Calculated properties

With harmonic transition-state theory on optB88-vdW//rev-vdW-DF2, we obtain for the reaction Ru(Me-amd)2(CO)2* → Ru(Me-amd)2(CO)* + CO* on Ru(10-15) precovered with 5.9 CH3 per nm² (1.69 nm² cell, Me-amd: N,N'-dimethylacetamidinate) (remark: the same calculation in rev-vdW-DF2 missed its lab check on clean surfaces' barriers; the saddle has no imaginary mode on a rigid slab; the layer rearranges into a higher form than its reference, and a lower one may exist; the search may have missed a lower arrangement of the layer; may be too fast, as any rise to the separated fragments isn't counted) a log10 of the reaction probability per collision from the gas (300 °C, if the layer doesn't block it) of -0.5. Calculations on SiH4(ads) → SiH3(ads) + H(ads) on Mo(321) at a F precoverage of 10.8 nm⁻² (surface cell area 1.11 nm²) with harmonic transition-state theory on optB88-vdW//rev-vdW-DF2 (remark: the same calculation in rev-vdW-DF2 missed its lab check on clean surfaces' barriers; the saddle has no imaginary mode on a rigid slab; the layer rearranges into a higher form than its reference, and a lower one may exist) yield a log10 of the reaction probability per collision from the gas (300 °C, if the layer doesn't block it) of -0.6.